| compound | case | theory | remark | log10 of the desorption rate constant in s⁻¹ (200 °C) | log10 of the desorption rate constant in s⁻¹ (300 °C) | log10 of the desorption rate constant in s⁻¹ (400 °C) |
|---|---|---|---|---|---|---|
| Al(CH3)Cl2 adsorbed on Rh(100) | - | detailed balance with unit sticking on r²SCAN+rVV10//rev-vdW-DF2 | the same calculation in rev-vdW-DF2 missed its lab check on binding energies; some starts fell apart, so it may be short-lived | -11.3 | -6.4 | -2.9 |
| CH3OH adsorbed on Al/Cu-terminated θ-CuAl2(101) | - | detailed balance with unit sticking on rev-vdW-DF2 | this method missed its lab check on binding energies | 8.8 | 10.0 | 10.9 |
| CH$_2$CHNCH$_2$* on Al-terminated NiAl(100) | - | detailed balance with unit sticking on r²SCAN+rVV10//rev-vdW-DF2 | the same calculation in rev-vdW-DF2 missed its lab check on binding energies | -19.5 | -12.8 | -8.2 |
| Hf(N(CH3)2)3Cp adsorbed on Si-terminated HfSi(210) (axes b < c < a) | - | detailed balance with unit sticking on rev-vdW-DF2 | this method missed its lab check on binding energies | 4.2 | 7.1 | 9.1 |
| H$_2$ on the Al/Cu-terminated η2-CuAl(001) surface, with a the longest and b the shortest cell axis | - | detailed balance with unit sticking on optB88-vdW//rev-vdW-DF2 | the same calculation in rev-vdW-DF2 missed its lab check on binding energies | 11.9 | 11.9 | 11.8 |
| Ir(acac)3 adsorbed on Ir(100) | acac: acetylacetonate | detailed balance with unit sticking on rev-vdW-DF2 | this method missed its lab check on binding energies | -10.8 | -5.0 | -1.0 |
| CH$_2$CHCCH on the Si/Ti-terminated C54 TiSi$_2$(131) surface (a < b < c setting) | - | detailed balance with unit sticking on optB88-vdW//rev-vdW-DF2 | the same calculation in rev-vdW-DF2 missed its lab check on binding energies | -17.1 | -10.8 | -6.4 |
| Ni(dmap)2 adsorbed on Ni/Si-terminated NiSi(111) | dmap: 1-dimethylamino-2-propoxide | detailed balance with unit sticking on r²SCAN+rVV10//rev-vdW-DF2 | the same calculation in rev-vdW-DF2 missed its lab check on binding energies; some starts fell apart, so it may be short-lived | -35.9 | -26.6 | -20.1 |
| MoOBr$_4$* on Si-terminated Mo$_5$Si$_3$(110) | - | detailed balance with unit sticking on rev-vdW-DF2 | this method missed its lab check on binding energies | -21.9 | -14.9 | -10.0 |
| Al(N(CH3)2)Br2 adsorbed on Al-terminated D023-ZrAl3(110) | - | detailed balance with unit sticking on optB88-vdW//rev-vdW-DF2 | the same calculation in rev-vdW-DF2 missed its lab check on binding energies | -10.3 | -5.3 | -1.9 |
| CH$_4$* on Al-terminated Ni$_2$Al$_3$(10$\bar{1}$1) | - | detailed balance with unit sticking on rev-vdW-DF2 | this method missed its lab check on binding energies | 11.2 | 11.2 | 11.2 |
| Al(C$_2$H$_5$)$_2$(acac) on Al/Ru-terminated RuAl(110) | acac: acetylacetonate | detailed balance with unit sticking on rev-vdW-DF2 | this method missed its lab check on binding energies | -5.9 | -1.2 | 2.0 |